Sr2PrSbO6 in P21/c, neutral Pr vacancy, 40-atom cell by DFT (PBEsol) → total spin moment per cell 3 Bohr magnetons, highest spin moment of any atom 1.081 Bohr magnetons
Rb₂CuF₅ (rubidium copper fluoride) in No. 123, neutral Rb vacancy (V_Rb), 32-atom cell by EV93 (remark: doubtful) → total spin moment per cell 0.002 Bohr magnetons, highest spin moment of any atom 0.789 Bohr magnetons
MnTiVSe₄ (manganese titanium vanadium selenide) in No. 1, Hf substituting for Ti (Hf_Ti), 1 in 4 by DFT (r2SCAN) → total spin moment per cell 0.001 Bohr magnetons, highest spin moment of any atom 4.360 Bohr magnetons
ThPbI₆ (thorium lead iodide) in No. 163, Te substituting for I (Te_I), 1 in 24 by Hartree-Fock → total spin moment per cell 1 Bohr magnetons, highest spin moment of any atom 0.670 Bohr magnetons
CsKCdPb intermetallic in No. 40, In substituting for Pb (In_Pb), 1 in 8 by DFT (r2SCAN) → total spin moment per cell 1 Bohr magnetons, highest spin moment of any atom 0.138 Bohr magnetons
ordered In₀.₇₅Al₀.₂₅Sb in No. 38, neutral Sb vacancy (V_Sb) (next to 2 Al and 2 In), 32-atom cell by hybrid DFT (HSE06) (remark: doubtful: a hybrid seldom loses a moment, so this one has probably kept a false state from its start) → total spin moment per cell 0.000 Bohr magnetons, highest spin moment of any atom 0.000 Bohr magnetons
HfAsO₄F in No. 12, neutral As self-interstitial (Asᵢ), 28-atom cell by WC → total spin moment per cell 1 Bohr magnetons, highest spin moment of any atom 0.325 Bohr magnetons
In₂Al₅P₃As₄ in No. 160, Sn substituting for P (Sn_P) (next to 4 Al), 1 in 9 by r2SCAN+D3(BJ)-ATM → total spin moment per cell 1 Bohr magnetons, highest spin moment of any atom 0.161 Bohr magnetons